FeB-type TiSi, (001) surface plane, 12.4 Å film; PET-OMat-S (machine-learned potential); E_surf: 2.31 J/m²
Mg3Zn2O5 (space group No. 12), (100) surface plane, 4.3 Å film; rigid-ion Morse (force field); E_surf: 2.89 J/m²
Heusler FeCo2In, (110) surface plane, 8.3 Å film; PW91 (remark: doubtful: it includes the strain energy of another functional's geometry); E_surf: 1.59 J/m²
Mo3Ni (space group No. 221), (111) surface plane, 4.4 Å film; DFT-PBE (remark: doubtful: it includes the strain energy of another functional's geometry); E_surf: 2.49 J/m²
Nb2Cr2CN (space group No. 99), (110) surface plane, 6.4 Å film; DFT (r2SCAN) (remark: doubtful); E_surf: 2.07 J/m²
NaMnP (space group No. 129), (100) surface plane, 7.5 Å film; PET-OMat-S (machine-learned potential); E_surf: 0.94 J/m²
Al3N2As (space group No. 156), (11-20) surface plane, 4.9 Å film; DFT-PBEsol; E_surf: 0.95 J/m²
cotunnite-type BaI2, (001) surface plane, 10.6 Å film; DFT-PBEsol; E_surf: 0.18 J/m²
HfZrC2 (space group P4/mmm), (110) surface, 9.3 Å film; PET-OMat-S (machine-learned potential); E_surf: 1.66 J/m²
InAlN2 (space group Cm), (010) surface, 5.0 Å film; DFT-PBEsol; E_surf: 1.83 J/m²
InGaAs2 (space group No. 31), (100) surface plane, 4.2 Å film; PET-OMat-S (machine-learned potential); E_surf: 0.39 J/m²
HfMoN2 (space group No. 187), (11-20) surface plane, 9.1 Å film; DFT-PBEsol (remark: doubtful: it includes the strain energy of another functional's geometry); E_surf: 1.57 J/m²